Simulation summary

* AgSb3 (space group R-3m), (11-20) surface, 12.6 Å film: DFT (LDA) (remark: doubtful: the cell's symmetry or starting geometry may have kept it from a lower structure) density of electronic states g(E) within roughly 0.2 eV on either side of the Fermi level 0.589 states/eV per atom
* monoclinic Hf<sub>6</sub>C<sub>5</sub>O (space group C2/m, No. 12), (010) facet, 14.6 Å film: DFT-r2SCAN density of electronic states g(E) within roughly 0.2 eV on either side of the Fermi level 0.287 states/eV per atom
* tetragonal Hf<sub>4</sub>Rh<sub>3</sub>Zn (space group I4/mmm, No. 139), (100) facet, 4.6 Å film: DFT-PBEsol density of electronic states g(E) within roughly 0.2 eV on either side of the Fermi level 0.886 states/eV per atom
* trigonal MgLaPt<sub>2</sub>Al<sub>2</sub> (space group P-3m1, No. 164), (11-20) facet, 8.8 Å film: MGGAC density of electronic states g(E) within roughly 0.2 eV on either side of the Fermi level 0.579 states/eV per atom
* trigonal WCuAl (space group P3<sub>1</sub>12, No. 151), (0001) facet, 10.6 Å film: HISS density of electronic states g(E) within roughly 0.2 eV on either side of the Fermi level 0.430 states/eV per atom
* 2H-niobium ditelluride, atomically thin sheet, 1 layer: r2SCAN+D3(BJ) density of electronic states g(E) within roughly 0.2 eV on either side of the Fermi level 0.976 states/eV per atom
* YNiSiN (space group P4/nmm), (100) surface, 9.0 Å film: DFT (LDA) density of electronic states g(E) within roughly 0.2 eV on either side of the Fermi level 0.587 states/eV per atom
* orthorhombic MoPAs (space group Cmc2<sub>1</sub>, No. 36), (010) facet, 17.2 Å film: DFT (LDA) density of electronic states g(E) within roughly 0.2 eV on either side of the Fermi level 0.310 states/eV per atom